[r2SCAN] Hf3InC (Pm-3m, #221): average volume per atom = 18.2 A^3/atom
[r²SCAN+rVV10] Ge3AsTe6 (P2_1/m, #11): average volume per atom = 28.9 A^3/atom